G0W0+BSE gives Mg<sub>3</sub>ZnSe<sub>4</sub> in P-43m a reflectance R at λ = 589 nm of 17.57 % and a refractive index at 589 nm of 2.443.
PBEsol predicts that W<sub>6</sub>SnPb in F4<sub>1</sub>32 ((2+2) SL) has a reflectance R at λ = 589 nm of 54.84 %, a refractive index at 589 nm of 4.332, an optical constant k at λ = 589 nm of 3.153, a refractive index at 193 nm of 1.882 and an optical constant k at λ = 193 nm of 2.266.
SOGGA gives Ir<sub>2</sub>SnGe in P-6m2 ((1+1) SL) a reflectance R at λ = 589 nm of 63.04 %, a refractive index at 589 nm of 2.011, an optical constant k at λ = 589 nm of 3.564, a refractive index at 193 nm of 1.823 and an optical constant k at λ = 193 nm of 2.699.
r²SCAN gives V<sub>2</sub>Ru<sub>4</sub>ZnSi in P4/nmm ((2+2) SL) a reflectance R at λ = 589 nm of 64.21 %, a refractive index at 589 nm of 6.333, an optical constant k at λ = 589 nm of 4.123, a refractive index at 193 nm of 1.256 and an optical constant k at λ = 193 nm of 2.446.
r²SCAN predicts that ZrTiTe<sub>2</sub> in P-6m2 ((2+2) SL) has a reflectance R at λ = 589 nm of 45.08 %, a refractive index at 589 nm of 3.327, an optical constant k at λ = 589 nm of 2.346, a refractive index at 193 nm of 1.820 and an optical constant k at λ = 193 nm of 2.192.
PBEsol gives cubic strontium titanate in Pm-3m (remark: doubtful: two programs disagree under PBEsol) a reflectance R at λ = 589 nm of 21.79 % and an optical constant k at λ = 193 nm of 0.660.
G0W0+BSE gives LaYAl<sub>2</sub>O<sub>6</sub> in P4/mmm ((1+1) SL) a reflectance R at λ = 589 nm of 13.12 % and a refractive index at 589 nm of 2.136.
HSE06+BSE gives ScAlN2 in Pmc21 a reflectance R at λ = 589 nm of 18.86 % and a refractive index at 589 nm of 2.536.
PBEsol predicts that LaCePt<sub>8</sub> in P4/mmm ((1+1) SL) has a reflectance R at λ = 589 nm of 59.88 %, an optical constant k at λ = 589 nm of 3.848, a refractive index at 193 nm of 1.368 and an optical constant k at λ = 193 nm of 2.057.
LDA gives YbPdPtPb in P4/mmm ((1+1) SL) a reflectance R at λ = 589 nm of 62.77 %, a refractive index at 589 nm of 2.652, an optical constant k at λ = 589 nm of 3.893, a refractive index at 193 nm of 1.318 and an optical constant k at λ = 193 nm of 1.845.
HSE06 predicts that K<sub>2</sub>ScInO<sub>4</sub> in P-3m1 ((1+1) SL) has a reflectance R at λ = 589 nm of 8.597 %, a refractive index at 589 nm of 1.830, an optical constant k at λ = 589 nm of 0.000, a refractive index at 193 nm of 2.337 and an optical constant k at λ = 193 nm of 0.350.
PBEsol gives MoRuCo in P6<sub>3</sub>/mmc a reflectance R at λ = 589 nm of 68.05 % and a refractive index at 193 nm of 0.838.
SCAN+rVV10 predicts that Ni<sub>3</sub>Sn in P6<sub>3</sub>/mmc has a reflectance R at λ = 589 nm of 59.52 %, a refractive index at 589 nm of 2.374, an optical constant k at λ = 589 nm of 3.475, a refractive index at 193 nm of 1.609 and an optical constant k at λ = 193 nm of 1.990.
MGGAC predicts that TaNbZn<sub>4</sub>Tl<sub>2</sub> in P4/mmm ((1+1) SL) (remark: doubtful: the k-mesh, or the interpolation on it, may be too coarse) has a reflectance R at λ = 589 nm of 48.64 %, a refractive index at 589 nm of 4.151 and an optical constant k at λ = 589 nm of 2.408.
r²SCAN predicts that Ti3Ge in Cmcm has a reflectance R at λ = 589 nm of 54.08 %, a refractive index at 589 nm of 3.207, an optical constant k at λ = 589 nm of 3.200, a refractive index at 193 nm of 1.847 and an optical constant k at λ = 193 nm of 2.550.
PBEsol predicts that TaTiW<sub>2</sub> in Pmma ((4+4) SL) has a reflectance R at λ = 589 nm of 51.35 %, a refractive index at 589 nm of 2.830, an optical constant k at λ = 589 nm of 2.932, a refractive index at 193 nm of 1.103 and an optical constant k at λ = 193 nm of 3.115.
PBEsol gives BaPdRuSiGe in C222 ((1+1) SL) a reflectance R at λ = 589 nm of 47.24 %, a refractive index at 589 nm of 2.959, an optical constant k at λ = 589 nm of 2.600, a refractive index at 193 nm of 1.776 and an optical constant k at λ = 193 nm of 1.605.